ωB97X-D3(BJ) run on gaseous Nb(OEt)5⁻, doublet, anion of: pentaethoxoniobium finished: net Hirshfeld charge on the Nb atom = 0.83 e, least positive Hirshfeld charge on one ethoxo ligand = -0.41 e, most positive Hirshfeld charge on one ethoxo ligand = -0.32 e, Hirshfeld ρs(Nb) = 0.80, lowest Hirshfeld spin population on one ethoxo ligand = 0.01, highest Hirshfeld spin population on one ethoxo ligand = 0.06
r2SCAN+rVV10 + spin-orbit coupling run on Sn-substitutional Se in freestanding ML 1T-SnSe₂ (remark: one charge is never the lowest in HSE06 (negative U); such values missed their lab check) finished: E(+/0) - E_VBM = -0.81 eV, E_CBM - E(+/0) = 1.89 eV, (+1/0) charge transition level relative to the vacuum level = -7.11 eV
ωB97M-V//ωB97X-D3(BJ) run on gas-phase dissociation nHexNH2 → CH3CH2CH2CH2CH2 + CH2NH2, parent molecule: hexylamine (remark: not checked against measurements) finished: bond dissociation energy (BDE) at 0 K = 3.44 eV
rev-vdW-DF2 run on Ti(N(CH3)2)CpN adsorbed on N/Ti-terminated TiN(100) finished: net adsorbate charge (Bader partitioning of the electron density) = -0.60 e, ΔΦ_ads at an area of 1.34 nm² per adsorbate = 0.16 eV, largest harmonic frequency of the adsorbed species = 3158 cm^-1
HSE06-D3//r2SCAN+rVV10 run on pyrrole adsorbed on amorphous Si3N4 with 4.3 NH2 and 4.3 NH per nm², associative (non-dissociative) adsorption at 0.86 nm⁻² (remark: not checked against measurements; one small patch, and a learned potential made the glass; the surface is metastable, as it has a lower form) finished: binding energy to the surface (negative if bound) = -0.86 eV
PBEsol on HSE06 geometries run on diamond cubic Si (Fd-3m), Pt on Si's site, charge +1, spin 1/2, about C3v symmetry, nucleus: Si with 4 Si at 2.35 to 2.37 Å, 6.04 Å from the atom with the most spin, mean of 3 alike (remark: the isotropic part lacks core polarization) finished: ²⁹Si isotropic hyperfine coupling constant = -21.8 MHz, axial spin-dipolar term b of the ²⁹Si A-tensor (A∥ = a_iso + 2b) = -4.63 MHz
r2SCAN+rVV10 run on O on Se's site beside O on Se's site in the same plane in free-standing monolayer 2H-WSe2 (remark: not checked against measurements) finished: neutral defect formation energy referenced to O₂ gas and solid Se = -3.46 eV
B2GP-PLYP-D3(BJ)//ωB97X-D3(BJ) run on gas-phase dissociative ionization e⁻ + MnCp(NH2) → Mn(NH2)⁺ + Cp + 2 e⁻ (remark: not checked against measurements) finished: 0 K thermochemical threshold energy = 10.47 eV